With transition-state theory on optB88-vdW//r²SCAN+rVV10 (no better than guessing on published processes), we obtain for the initial uptake of tetrakis(dimethylamido)hafnium after the inhibitor trimethoxy(propyl)silane (100 Pa; a layer with a one-molecule gap in each cell wherever it stays) on bare W(110) vs. monoclinic ZrO2(-111) hydroxylated to 4.5 nm⁻² bridging OH (precursor at 10 Pa) (remark: r2SCAN+rVV10 missed its lab check on sticking probabilities; first steps on ideal surfaces, not a film's selectivity; this approach missed its lab check on selectivity; uptake on ZrO2 may be too low) a log10[uptake rate on W(110) / uptake rate on ZrO2] at 150 °C of 0.0.